Calculated properties

Formula & Case & Method & Remark & Segregation energy from its most stable site in bulk Mo (negative if bound) (most stable site) [eV] \\
\hline
Al at the [1$\bar{1}$0]-tilt Σ3 (111) symmetric grain boundary in bcc Mo & boundary loaded with 1.45 solute atoms per nm² & PBEsol & the same calculation in r2SCAN missed its lab check & -0.13 \\